Calculated properties

1. Mg2V3O8 in C2/m, #12: MACE-MPA-0 (machine-learned potential) volume 11.1 Å³/atom
2. HgTl4P4Te in R3m, #160: LDA formation energy 0.15 eV/atom
3. Hf5ZrO3 in R3, #146: HSE06 formation energy -1.77 eV/atom
4. HfIrAg in Cmcm: PBEsol elastic Debye temperature 251.2 K
5. Zr2PbP in P63/mmc, -1% biaxial strain in the (10-10) plane: r2SCAN (remark: doubtful: the average over energy may be far from the value at the Fermi level itself, and can even change the other way) density of states within about 0.2 eV of the Fermi level 0.714 states/eV per atom
6. Mn2IrCo2PdAl2 in Imma, #74: SevenNet-l3i5 (machine-learned potential) formation energy -0.42 eV/atom
7. Eu2SiN2O2 in P-3m1, #164: PBEsol volume 15.6 Å³/atom
8. Co8Pt3 in C2/m, #12: SevenNet-0 (machine-learned potential) (remark: without LO-TO splitting) highest zone-center phonon frequency 203 cm-1
9. PtAgCuAl5 in P3m1, #156: PBEsol volume 15.7 Å³/atom
10. Ni3PtAu2Cu9 in Cm, #8: PET-OMat-S (machine-learned potential) (remark: without LO-TO splitting) highest zone-center phonon frequency 258 cm-1
11. V6AlSn in Pm-3: r2SCAN (remark: doubtful: the cells may be in different spin or electronic states, so their differences needn't come from the stated change) density of states within about 0.2 eV of the Fermi level 1.011 states/eV per atom, shear modulus (Hill average) 53.86 GPa, Young's modulus (Hill average) 146.1 GPa, elastic constant C11 275.2 GPa, elastic constant C12 116.3 GPa, elastic constant C44 41.33 GPa
12. Zn3ScInSe6 in R3: LDA computed smallest direct gap 1.256 eV